Simulation summary

Within r2SCAN, Co at the coincidence interface of Cu(111) with N-terminated TiN(111) (one solute atom per 0.66 nm², matched at 4:3 surface cells, rotated by 30°, TiN strained by -2.4% and -2.4%) (remark: this method missed its lab check; an idealized interface, with no sites tried inside the TiN) is found to have a Rice-Wang ΔW_sep per solute, solute retained on the cleaved Cu surface (< 0 embrittling) of 0.30 eV and a change in the Griffith work of interfacial separation due to the solute (solute on the Cu fracture surface) of 0.07 J/m2. Within harmonic transition-state theory on r2SCAN+rVV10//rev-vdW-DF2, the decomposition of the MoI adsorbate to Mo and I adatoms on molybdenum (321) (remark: the same calculation in rev-vdW-DF2 missed its lab check on barriers) is found to have a log10 of the rate constant of the forward reaction in s⁻¹ at 200 °C of 9.9, a log10 of the rate constant of the forward reaction in s⁻¹ at 300 °C of 10.3, a log10 of the rate constant of the forward reaction in s⁻¹ at 400 °C of 10.6 and a log₁₀(k_−1/s⁻¹), reverse step, per site with θ = 1 for each reacting adsorbate, T = 300 °C of 11.0. Within r2SCAN + defect scattering theory, Al on the Ni site in Ni5Al3 (Cmmm, no. 65) (Ni(2a) site, setting with a < b) (remark: not checked against measurements) is found to have an orientationally averaged specific residual resistivity (dilute limit) of 22.3 μΩ cm per at.%, a dρ_0,a/dc (c → 0) of 17.7 μΩ cm per at.%, a dρ_0,b/dc (c → 0) of 27.0 μΩ cm per at.% and a specific residual resistivity along the c axis (dilute limit) of 22.1 μΩ cm per at.%. Within r2SCAN with semicore states, a Ga atom (bonded to 4 O at 1.84 to 1.88 Å) in amorphous InGaZnO4 cooled from the melt at 3 K/ps (no defects, quench #2) (remark: such values missed their lab check; a learned potential made the glass) is found to have a nuclear quadrupole coupling constant C_Q of ⁷¹Ga of -14.2 MHz. Within ωB97M-V/SMD//B3LYP-D4 with no outer waters, the aqueous conversion of [ZrF5(H2O)]⁻ (octahedral, singlet) to [ZrF5(H2O)2]⁻ (pentagonal bipyramidal, singlet) (water in the balanced reaction taken as liquid) (remark: not checked against measurements) is found to have a ΔG⦵ at 25 °C of 16.5 kJ/mol. Within r2SCAN with spin–orbit coupling, ScCu2Si2 (I4/mmm, no. 139) (remark: not checked against measurements) is found to have a spin-summed Fermi surface area of 16.6 Å⁻², an average Fermi velocity of 7.73 ×10⁵ m/s and a density of states at the Fermi level of 0.202 states/(eV atom). Within RPBE//rev-vdW-DF2, HN(CH3)2/HfSi(210) (Si termination, lattice parameters b < c < a) (remark: the same calculation in rev-vdW-DF2 missed its lab check) is found to have an adsorption energy (negative values indicate binding) of -0.79 eV and an E_f [CH4(g)/NH3(g)/H2(g) reference] of 1.41 eV. Within r2SCAN, a freestanding 1.17-nm-diameter nanowire oriented along the [100] direction of RuAl (Pm-3m, no. 221) (24 atoms/cell, cell formula Al12Ru12, 300 K, I ∥ wire axis, site-projected within atomic spheres) (remark: magnetic here, unlike the bulk, perhaps spuriously; functionals differ widely on its moments) is found to have a fraction of the ballistic conductance carried by undercoordinated atoms of 71.0 %. Within PBEsol on rescaled r2SCAN geometries, a freestanding 0.98-nm-diameter nanowire oriented along the [100] direction of Rh (Fm-3m, no. 225) (21 atoms in one repeat length) (remark: this method missed its lab check on elements' work functions) is found to have a work function Φ of 4.76 eV. Within r2SCAN+rVV10, the band of the in-plane vibration of H bonded to three Ru (2 modes per cell) at the reacting site before the step F* + H* → HF (earlier: HF dissociates at a bond to H) on bare Ru(0001) (1.0 nm² cell) (remark: such values missed their lab check in r2SCAN+rVV10) is found to have a lower end of the band's harmonic frequency range of 791 1/cm and a maximum harmonic wavenumber among the band's modes of 816 1/cm. Within PBEsol on r2SCAN geometries, Mo diffusing by the vacancy mechanism in ZrN (Fm-3m, no. 225) (Zr-substitutional, in a pair with V_Zr, rich limits at Δμi = 0 or zero vacancy formation energy, whichever is reached first, without other compounds) (remark: the same calculation in r2SCAN missed its lab check; diffusion in real samples may be far faster) is found to have a diffusion activation energy at the equilibrium vacancy concentration under Zr-rich conditions of 6.91 eV and a diffusion activation energy at the equilibrium vacancy concentration under N-rich conditions of 3.94 eV. Pd at the fcc Cu Σ5 (310)[001] symmetric tilt GB (areal solute density 1/0.81 nm⁻²) was studied in RPBE (remark: only its sign in r2SCAN was checked against measurements), where its Rice-Wang change in work of separation per solute atom, solute at its most stable site on either fracture surface (negative if embrittling) equals 0.29 eV. ZrW2 (Fd-3m) (r2SCAN structure) was studied in r2SCAN with spin–orbit coupling, where its average Fermi velocity equals 6.39 ×10⁵ m/s. Within LDA on r2SCAN+rVV10 geometries, (0001)-oriented wurtzite-type Al0.67Sc0.33N between Hf(0001) electrodes at zero bias (single-domain film of 8 cation layers, zigzag-chain ordering of the minority cation, hcp Hf coherently strained to the film) (remark: the same calculation in HSE06 missed its lab check; an interface reacted; a band edge is near the Fermi level in r2SCAN+rVV10, so carriers may spill into the film) is found to have an electron Schottky barrier height with polarization pointing away from the interface of -0.05 eV, an n-type Schottky barrier with polarisation pointing towards the interface of 0.62 eV, a hole SBH at the interface on the tail side of the polarization vector of 2.70 eV and a φBp at the interface where P points from the film into the electrode of 2.04 eV. Within RPBE, the bcc W(110) / 7 atomic planes of N-terminated rock-salt TiN(111) / bcc Mo(110) junction (listed bottom to top, 10:9:10 surface-cell match, strain ≤ 1.1%, close-packed rows parallel) (remark: the same calculation in r2SCAN missed its lab check; an idealized interface) is found to have a Dupré work of adhesion WA between TiN and the W beneath it of 3.80 J/m2 and an adhesion energy between the TiN and the upper Mo of 3.84 J/m2. Within LAK + Boltzmann transport with a constant mean free path, SrTl2 (P6_3/mmc, no. 194) (r²SCAN geometry) (remark: the same calculation in r2SCAN missed its lab check) is found to have an ordinary Hall coefficient for B ∥ a and ωcτ ≪ 1 at 295 K (RH < 0 for electrons) of -42.7 ×10⁻¹⁰ m³/C, a low-field ordinary Hall coefficient RH at 295 K for B ∥ c of -7.06 ×10⁻¹⁰ m³/C and a direction-averaged initial slope dρ_H/dB of the ordinary Hall resistivity at 295 K (negative if electron-like) of -30.8 ×10⁻¹⁰ m³/C. gaseous AsMe2Ph (name: dimethyl(phenyl)arsine) was studied in PBE0-D3(BJ)//ωB97X-D3(BJ) (remark: not checked against measurements), where its vertical ionization potential equals 8.46 eV and its adiabatic ionization potential equals 7.53 eV. Within RPBE//rev-vdW-DF2, the reaction NiCl2(g) → Ni(s) + Cl2(g) (remark: this method missed its lab check, putting depositions too far uphill) is found to have a reaction energy (electronic) of 0.85 eV, a reaction free energy at 200 °C with each gas at 1 bar of 1.04 eV, a reaction free energy at 300 °C with each gas at 1 bar of 1.08 eV and a reaction free energy at 400 °C with each gas at 1 bar of 1.12 eV. Within ωB97M-V//ωB97X-D3(BJ), the electron-attachment-induced cleavage of vapor-phase GeHFCl2 into neutral GeFCl2 and the atomic hydrogen anion (remark: not checked against measurements) is found to have a reaction threshold energy from thermochemistry at 0 K of 2.61 eV. CaRh2P2 (I4/mmm, no. 139) (r²SCAN geometry) was studied in LAK + Boltzmann transport with a constant mean free path (remark: the same calculation in r2SCAN missed its lab check; so anisotropic that a polycrystal's value can lie far from the mean), where its effective carrier density derived from the magnitude of the averaged Hall coefficient at 295 K equals 3.57 ×10²² cm⁻³ and its 295 K Hall mobility per nm of MFP equals 0.886 cm²/(V s). The band of the antisymmetric deformation of CH3 bonded to N (mixed with the umbrella of CH3 bonded to N; 8 modes per cell) at the reacting site after the step O-H* + SiMe2(NMe2)2 → O-SiMe(NMe2)2* + CH4 on alpha-cristobalite SiO2 (101) surface carrying 4.9 × 10¹⁴ single silanols/cm² (1.6 nm² per periodic cell) was studied in r2SCAN+rVV10 (remark: not checked against measurements; the product may have lower forms), where its out-of-plane IR intensity per cell equals 21 km/mol. A Ga atom (bonded to 5 O; 3.62 Å from the defect) at an O vacancy (charge +2; the missing O was bonded to 1 In and 2 Ga; nearest metals Ga at 1.9 Å, In at 2.5 Å, Ga at 2.7 Å, In at 3.4 Å and Ga at 3.5 Å) in amorphous In-Ga oxide (In:Ga = 1:1) was studied in r2SCAN (remark: such values missed their lab check; a learned potential made the glass; includes a lasting rearrangement of the glass; the sign means little, as η is near 1), where its nuclear quadrupole coupling constant C_Q of ⁷¹Ga equals -12.4 MHz and its asymmetry parameter of the nuclear quadrupole interaction equals 0.96. solid W(C16H20)H2 (C16H20 has SMILES CC(C)(c1ccc[cH-]1)C(C)(C)c1ccc[cH-]1) (molecular solid, C2/c, 4 f.u. per primitive cell, assumed isostructural with the molybdenum analogue) was studied in r2SCAN-D4//rev-vdW-DF2 (remark: the same calculation in rev-vdW-DF2 missed its lab check on differences between like compounds), where its sublimation energy at 0 K without ZPE equals 112.0 kJ/mol, its Δ_subH at 298 K (approximated by static Δ_subE − 2RT) equals 107.0 kJ/mol and its D4 dispersion contribution to the static sublimation energy equals 70.1 kJ/mol. Within HSE06-D3(BJ)//r2SCAN+rVV10, the reaction Ru(tmm)(CO)3 → Ru(tmm)(CO)2* + CO (Ru(tmm)(CO)3 = tricarbonyl(trimethylenemethane)ruthenium) at a full inhibitor layer of butanal (bound by butanal + H* → C4H9O*; 3.0 per nm²), less one molecule per cell, on hydroxylated m-ZrO2(-111) with 4.5 × 10¹⁴ bridging OH/cm² (in-plane cell area 1.33 nm²) (remark: not checked against measurements) is found to have a transition-state energy relative to the separated reactants of 0.93 eV, a transition-state energy relative to the adsorbed state of 1.97 eV, an increase in TS energy caused by the inhibitor, relative to the uninhibited surface, each at its best site of 0.22 eV, a final-state energy with products adsorbed, relative to reactants at infinite separation of 0.70 eV and an overall reaction energy, separated reactants to separated products of 0.58 eV.